- clean (0001) facet of Ru, reaction HfCp2Me2 → C12H15Hf* + H* (by C-H scission; HfCp2Me2 = bis(cyclopentadienyl)dimethylhafnium) at a full inhibitor layer of (dimethylamino)trimethylsilane (bound by SiMe3(NMe2) → SiC5H14N* + ½ H2; 1.9 per nm²), less one molecule per cell,, surface cell area 1.57 nm², p = 10 Pa: transition-state theory on r²SCAN+rVV10 (remark: not checked against measurements; an unconfirmed saddle; no path to this product was searched; the inhibitors move aside, over an unknown barrier; with estimated vibrations) common logarithm of the rate coefficient for the reverse process (per second) at 250 °C -0.2
- a-HfO₂ (6.7 OH/nm²), reaction Si2H6 → SiH3* + SiH3*, surface cell area 1.19 nm²: rev-vdW-DF2//r²SCAN+rVV10 (remark: r2SCAN+rVV10 missed its lab check on barriers; one patch of a glass that a learned potential made; other bonds change too) surface reaction barrier starting from the adsorbed state 0.79 eV, E_TS relative to the separated reactants 0.29 eV
- clean (100) surface of TiN, reaction Mo(CO)6 → Mo(CO)5* + CO* at a full inhibitor layer of ethanethiol (bound by EtSH → C2H5S* + ½ H2; 5.0 per nm²), surface cell area 1.78 nm², p = 10 Pa: transition-state theory on rev-vdW-DF2//r²SCAN+rVV10 (remark: not checked against measurements; its electronic state is in doubt; with estimated vibrations) log10 k_fwd (k_fwd in s⁻¹, adsorbed reactant) at 250 °C -11.2
- amorphous SiO₂ after drying, with exposed, strained Si and a free OH coverage of 1.4 per nm², reaction Ru(EtCp)2 → RuC14H17* + H* (Ru(EtCp)2 = bis(ethylcyclopentadienyl)ruthenium) at a full inhibitor layer of aniline (bound by aniline → C6H6N* + H*; 1.4 per nm²), less one molecule per cell,, surface cell area 1.45 nm², p = 10 Pa: transition-state theory on r²SCAN+rVV10 (remark: not checked against measurements; an unconfirmed saddle; crowded by its periodic images; one patch of a glass that a learned potential made; the slab has a lower form; with estimated vibrations) Arrhenius activation energy of the reaction from the adsorbed state at 250 °C 0.71 eV, log10(A / s⁻¹) for the reaction from the adsorbed state at 250 °C 11.1, log10 k_fwd (k_fwd in s⁻¹, adsorbed reactant) at 250 °C 4.2
- (110)-oriented W with a (2×1) superstructure of O in threefold hollows (one O per two surface W atoms), bis(ethylcyclopentadienyl)ruthenium adsorbed on a full inhibitor layer of (dimethylamino)trimethylsilane (bound by SiMe3(NMe2) → SiC3H9* + C2H6N*; 1.2 per nm²), surface cell area 1.70 nm²: transition-state theory on optB88-vdW//r²SCAN+rVV10 (remark: not checked against measurements; with estimated vibrations) Arrhenius activation energy of molecular desorption at 250 °C 1.19 eV, log10 of the first-order rate constant for molecular desorption in s⁻¹ at 150 °C 4.0, log10 of the first-order rate constant for molecular desorption in s⁻¹ at 250 °C 6.8, log10 of the first-order rate constant for molecular desorption in s⁻¹ at 350 °C 8.6
- bare Cu(111), reaction Mo(PhEt)2 → C16H19Mo* + H* (by C-H scission; Mo(PhEt)2 = bis(ethylbenzene)molybdenum), 1.48 nm² cell, gas at 10 Pa: transition-state theory on optB88-vdW//r²SCAN+rVV10 (remark: r2SCAN+rVV10 missed its lab check on sticking probabilities; the path was followed in a higher electronic state; the saddle may be that of another motion; with estimated vibrations) common logarithm of the rate coefficient for the reverse process (per second) at 250 °C 2.1